clean aluminum (111) surface, reaction WF5* → WF4* + F* (further dissociation; following WF6 → WF5* + F*; the grafted W is bonded to four Al of the surface), cell cross-section 1.10 nm² parallel to the surface; rev-vdW-DF2//r2SCAN+rVV10 (remark: not checked against measurements; the starting surface has a lower form); activation barrier (from the start of the path): 0.08 eV; reverse barrier: 0.15 eV
clean Si(001)-2x1, reaction GeH3Cl(g) → GeH3* + Cl* (dissociative adsorption; the two halves go to facing atoms of two dimer rows) at whichever two nearby dimer atoms give the lowest path (bare Si and bare Si), cell cross-section 2.36 nm² parallel to the surface; RPBE//r2SCAN+rVV10 (remark: r2SCAN+rVV10 missed its lab check on barriers; a state with two lone dangling bonds may have a lower, spin-polarized form; the saddle may be that of another motion); activation barrier (from the adsorbed state): 0.00 eV
(01-12) surface of α-AlF<sub>3</sub> at its pentacoordinate site, ligand transfer F* + CCl4 → Cl* + CFCl3, which hands Cl to a top Al atom (originally bonded to 5 F), simulation cell with a 1.92 nm² cross-section parallel to the surface; rev-vdW-DF2//r2SCAN+rVV10 (remark: r2SCAN+rVV10 missed its lab check on barriers; the saddle may be that of another motion); activation barrier (from the adsorbed state): 0.63 eV; transition-state energy (relative to the separated reactants): 0.12 eV; reverse barrier (from an intermediate): 0.24 eV
hydroxylated wurtzite ZnO(0001), OH_br density = 5.6 nm⁻² (br = bridging), reaction O-ZnEt* + H2O2 → O-Zn(OEt)* + H2O (oxidant's insertion; following O-H* + ZnEt2 → O-ZnEt* + C2H6; the grafted Zn is bonded to one O and one OH of the surface), cell cross-section 1.08 nm² parallel to the surface; HSE06-D3(BJ)//r2SCAN+rVV10 (remark: not checked against measurements; a higher saddle may lie on the way; other bonds change too; the polar slab has an unscreened field; the saddle covers only a later part of the step); activation barrier (from the start of the path): 3.84 eV; transition-state energy (relative to the separated reactants): -1.63 eV
clean (2×2)-reconstructed GaAs(111)B surface, reaction HCl(g) → Cl* + H* (dissociative adsorption) at two atoms of one trimer (bare As and bare As), cell cross-section 1.66 nm² parallel to the surface; r2SCAN+rVV10 (remark: this method missed its lab check on barriers; a lower path may exist); activation barrier (from the adsorbed state): 1.39 eV; transition-state energy (relative to the separated reactants): 1.06 eV; reverse barrier: 0.04 eV
clean InAs(110) surface, reaction Te (adatom) + As (top layer) → Te (top layer) + As (adatom) (an adatom's exchange into the top layer), cell cross-section 1.57 nm² parallel to the surface; HSE06-D3(BJ)//r2SCAN+rVV10 (remark: not checked against measurements); activation barrier: 0.67 eV; reverse barrier: 0.51 eV
diamond(100)-(2×1), with one H on each dimer atom, etch step (*C)2(*CH)CH + CF3(g) → (*C)2(*CH)C• + CHF3(g) (CF3• taking H), computational cell spanning 1.01 nm² in the surface plane; rev-vdW-DF2//r2SCAN+rVV10 (remark: r2SCAN+rVV10 missed its lab check on barriers; semilocal DFT tends to lower or remove radicals' barriers); activation barrier (from the adsorbed state): 0.17 eV; transition-state energy (relative to the separated reactants): 0.00 eV; reverse barrier (from the adsorbed products): 0.34 eV; overall barrier (largest rise from any state to a later one, desorption included): 0.29 eV
bare β-Si3N4(0001), reaction Ti(NMe2)4 → Ti(NMe2)3* + NMe2* (dissociative adsorption), calculated in a cell of 1.50 square nanometers; HSE06-D3(BJ)//r2SCAN+rVV10 (remark: r2SCAN+rVV10 missed its lab check on barriers; a lower path may exist); activation barrier (from the adsorbed state): 0.92 eV; transition-state energy (relative to the separated reactants): -5.29 eV
OH-covered a-SiO<sub>2</sub> with 4.1 OH sites per nm², reaction O-H* + O-Zr(OH)3* → (O)2Zr(OH)2* + H2O (condensation; following O-H* + ZrCl4 → O-ZrCl3* + HCl and then O-ZrCl3* + H2O → O-ZrCl2(OH)* + HCl and then O-ZrCl2(OH)* + H2O → O-ZrCl(OH)2* + HCl and then O-ZrCl(OH)2* + H2O → O-Zr(OH)3* + HCl; the grafted Zr is bonded to one O and one OH of the surface), calculated in a cell of 1.45 square nanometers; r2SCAN+rVV10 (remark: not checked against measurements; may be largely strain; one patch of a glass that a learned potential made); activation barrier: 0.38 eV; reverse barrier (from the adsorbed products): 0.44 eV; overall barrier (largest rise from any state to a later one, desorption included): 0.58 eV
clean copper (111) surface, reaction Cu(acac)2 → Cu(acac)* + acac* (dissociative adsorption), cell cross-section 0.88 nm² parallel to the surface; RPBE//r2SCAN+rVV10 (remark: r2SCAN+rVV10 missed its lab check on barriers; crowded by its periodic images); activation barrier (from the adsorbed state): 0.19 eV; transition-state energy (relative to the separated reactants): 1.37 eV; reverse barrier: 0.18 eV; overall barrier (largest rise from any state to a later one): 1.37 eV
bare TiN(100) surface, reaction TiCl3* → TiCl2* + Cl* (further dissociation; following TiCl4 → TiCl3* + Cl*; the grafted Ti is bonded to one N of the surface), cell cross-section 1.16 nm² parallel to the surface; r2SCAN+rVV10 (remark: not checked against measurements); activation barrier: 1.06 eV; reverse barrier: 0.16 eV
fluorinated α-Al2O3(0001), with 10.2 F per nm², ligand transfer F* + Zn(CH3)2 → CH3* + ZnF(CH3), which hands CH3 to a top Al atom (originally bonded to 2 O and 2 F), 1.37 nm² cell; r2SCAN+rVV10 (remark: this method missed its lab check on barriers; the starting site has a lower form); activation barrier (from the adsorbed state): 0.10 eV; transition-state energy (relative to the separated reactants): -0.59 eV; reverse barrier (from the adsorbed products): 0.05 eV
H-terminated Ge(001)-(2×1) under −1.5% in-plane strain, reaction H* + H* → H2(g) (recombinative desorption) at neighbouring atoms of two dimers in one row (Ge-H and Ge-H), cell cross-section 2.48 nm² parallel to the surface; rev-vdW-DF2//r2SCAN+rVV10 (remark: r2SCAN+rVV10 missed its lab check on barriers); activation barrier: 1.26 eV; reverse barrier (from the adsorbed products): -0.05 eV; overall barrier (largest rise from any state to a later one, desorption included): 1.31 eV
4H-SiC(0001), with one OH on each top Si atom, reaction O-H* + TiCl4 → O-TiCl3* + HCl (first ligand exchange), calculated in a cell of 0.98 square nanometers; r2SCAN+rVV10 (remark: this method missed its lab check on barriers; a higher saddle may lie on the way; on the hexagonally stacked one of this polytype's two terraces); activation barrier (from the adsorbed state): 0.78 eV; transition-state energy (relative to the separated reactants): 0.36 eV; reverse barrier (from the adsorbed products): 0.98 eV; overall barrier (largest rise from any state to a later one, desorption included): 0.78 eV
NiF<sub>2</sub>(110), ligand transfer F* + AlCl(CH3)2 → Cl* + AlF(CH3)2, which hands Cl to a top Ni atom (originally bonded to 5 F), simulation cell with a 1.20 nm² cross-section parallel to the surface; ωB97M-V//r2SCAN+rVV10 (remark: r2SCAN+rVV10 missed its lab check on barriers; no saddle was found; the ligand ends on another atom); activation barrier (from the adsorbed state): 1.70 eV
Si0.5Ge0.5(100)-(2×1), with one Cl on each dimer atom, etch step (*Ge)(*Si)GeCl2 → the surface without it + GeCl2(g) (GeCl2 leaving; once the site has reacted with 1 HCl), at the Ge that starts bonded to Cl at 2.17, Cl at 2.18, Si at 2.41 and Ge at 2.45 Å, whose 2.41 Å bond breaks, whose 2.45 Å bond breaks, 1.22 nm² cell; r2SCAN+rVV10 (remark: this method missed its lab check on barriers; includes the strain of a crowded layer; one random arrangement of the alloy); activation barrier: 1.53 eV; reverse barrier (from an intermediate): 0.89 eV; overall barrier (largest rise from any state to a later one, desorption included): 1.92 eV